DFT results

Crystal & Symmetry & Theory & Result \\
\hline
V4CrNiO12 & No. 1 & r2SCAN+U shifted to the HSE06 gap & refractive index in the long-wavelength limit 2.23; ε_inf 4.99; n at 589 nm 2.38; birefringence in the long-wavelength limit 0.158; refractive-index anisotropy at 589 nm 0.379; E_onset (direct absorption, α = 1/μm) 1.55 eV \\
ordered Sr0.5Ca0.5S3 & No. 5 & r2SCAN shifted to the HSE06 gap & refractive index in the long-wavelength limit 2.27; ε_inf 5.15; n at 589 nm 2.43; birefringence in the long-wavelength limit 0.091; refractive-index anisotropy at 589 nm 0.087; E_onset (direct absorption, α = 1/μm) 2.40 eV \\
Co2Ni3Li5O10 & No. 2 & r2SCAN+U shifted to the HSE06 gap & refractive index in the long-wavelength limit 3.02; ε_inf 9.13; birefringence in the long-wavelength limit 1.258; refractive-index anisotropy at 589 nm 3.189; E_onset (direct absorption, α = 1/μm) 1.46 eV; theoretical energy difference ΔE (absorption onset minus band gap) 0.01 eV \\
CuLaSrSe2S & No. 63 & r2SCAN+rVV10 shifted to the HSE06 gap & refractive index in the long-wavelength limit 2.54; ε_inf 6.43; n at 589 nm 2.74; birefringence in the long-wavelength limit 0.061; refractive-index anisotropy at 589 nm 0.049; E_onset (direct absorption, α = 1/μm) 2.58 eV \\
tetragonal yttrium oxide chloride & No. 129 & r2SCAN shifted to the HSE06 gap & refractive index in the long-wavelength limit 1.97; ε_inf 3.86; n at 589 nm 2.00; birefringence in the long-wavelength limit 0.043; refractive-index anisotropy at 589 nm 0.046; Abbe number Vd 45 \\
CdBiAgF6 & No. 174 & r2SCAN shifted to the HSE06 gap + SOC & refractive index in the long-wavelength limit 1.80; ε_inf 3.23; n at 589 nm 1.83; birefringence in the long-wavelength limit 0.022; refractive-index anisotropy at 589 nm 0.022; Abbe number Vd 38 \\
Cs4NiP2S8 & P-1 & r2SCAN+rVV10 shifted to the HSE06 gap & refractive index in the long-wavelength limit 1.96; ε_inf 3.84; n at 589 nm 2.01; birefringence in the long-wavelength limit 0.157; refractive-index anisotropy at 589 nm 0.183; Abbe number Vd 24 \\
IrSeBr & P3m1 & r2SCAN shifted to the HSE06 gap + SOC & refractive index in the long-wavelength limit 3.01; ε_inf 9.03; n at 589 nm 3.67; birefringence in the long-wavelength limit 0.483; refractive-index anisotropy at 589 nm 0.604; E_onset (direct absorption, α = 1/μm) 1.92 eV \\
C16H15NO2S & P-1 & r2SCAN+rVV10 shifted to the HSE06 gap & refractive index in the long-wavelength limit 1.83; ε_inf 3.35; n at 589 nm 1.90; birefringence in the long-wavelength limit 0.424; refractive-index anisotropy at 589 nm 0.523; Abbe number Vd 14 \\
PuHF5 & No. 15 & r2SCAN+rVV10 shifted to the HSE06 gap & refractive index in the long-wavelength limit 1.54; ε_inf 2.36; n at 589 nm 1.55; birefringence in the long-wavelength limit 0.119; refractive-index anisotropy at 589 nm 0.126; Abbe number Vd 62 \\
Bi2SrBa2 & No. 36 & r2SCAN+rVV10 shifted to the HSE06 gap & refractive index in the long-wavelength limit 2.95; ε_inf 8.72; n at 589 nm 3.97; birefringence in the long-wavelength limit 0.005; refractive-index anisotropy at 589 nm 0.589; E_onset (direct absorption, α = 1/μm) 1.38 eV \\
AuZnCsS2 & No. 67 & r2SCAN+rVV10 shifted to the HSE06 gap & refractive index in the long-wavelength limit 2.31; ε_inf 5.32; n at 589 nm 2.45; birefringence in the long-wavelength limit 0.204; refractive-index anisotropy at 589 nm 0.330; E_onset (direct absorption, α = 1/μm) 2.80 eV \\
SrBa2Te3 & No. 71 & r2SCAN+rVV10 shifted to the HSE06 gap & refractive index in the long-wavelength limit 2.33; ε_inf 5.42; n at 589 nm 2.53; birefringence in the long-wavelength limit 0.003; refractive-index anisotropy at 589 nm 0.007; E_onset (direct absorption, α = 1/μm) 2.78 eV \\
Mg2MoO7Se & No. 4 & r2SCAN shifted to the HSE06 gap & refractive index in the long-wavelength limit 1.85; ε_inf 3.41; n at 589 nm 1.88; birefringence in the long-wavelength limit 0.031; refractive-index anisotropy at 589 nm 0.032; Abbe number Vd 33 \\
MnNiGd2Ca2O8 & No. 8 & r2SCAN+U shifted to the HSE06 gap & refractive index in the long-wavelength limit 2.19; ε_inf 4.81; n at 589 nm 2.31; birefringence in the long-wavelength limit 0.086; refractive-index anisotropy at 589 nm 0.153; Abbe number Vd 11 \\
C10H10CaO8S2 & P-1 & r2SCAN+rVV10 shifted to the HSE06 gap & refractive index in the long-wavelength limit 1.74; ε_inf 3.04; n at 589 nm 1.80; birefringence in the long-wavelength limit 0.287; refractive-index anisotropy at 589 nm 0.342; Abbe number Vd 17 \\